We ran hybrid DFT (HSE06) on a complex of one oxygen vacancy and 2 hydrogen atoms near the interface of amorphous Al2O3 with the β-Ga2O3(-201) substrate (0.7 Å into the amorphous Al2O3 from interface 2) (remark: one site in one model; the passivant doesn't stay bonded at the defect; its depth differs with its charge; this method missed its lab check) and found that its isotropic HFCC (69Ga) of the atom with the largest spin population, charge state +3 is 1293.4 MHz. When V_Ga near the interface of pseudomorphic In0.5Ga0.5As on InP(001) (5.2 Å into the In0.5Ga0.5As from interface 1, at a site bonded to 4 As) is calculated with hybrid DFT (HSE06) (remark: one site in one model; the defect moves or rebonds away from this site; this method missed its lab check), the isotropic HFCC (69Ga) of the atom with the largest spin population, charge state 0 is 1987.5 MHz. When a near-interfacial As vacancy in the Al2O3/GaAs(001) heterostructure (Ga-terminated substrate) (4.7 Å into the GaAs from interface 1, the upper cation-terminated (001) face of GaAs against Al2O3, at a site bonded to 4 Ga) is calculated with hybrid DFT (HSE06) (remark: one site in one model; the defect moves or rebonds away from this site; this method missed its lab check), the isotropic HFCC (69Ga) of the atom with the largest spin population, charge state -2 is -134.6 MHz. When interstitial Ga near the interface of amorphous SiO2 on amorphous InGaZnO4 (model 2) (0.9 Å into the amorphous InGaZnO4 from interface 2, bonded to 5 O at charge +3, bonded to 3 O + 1 Si at charge +1) is calculated with hybrid DFT (HSE06) (remark: one site in one model; its depth differs with its charge; this method missed its lab check), the isotropic HFCC (69Ga) of the atom with the largest spin population, charge state +2 is 4649.7 MHz.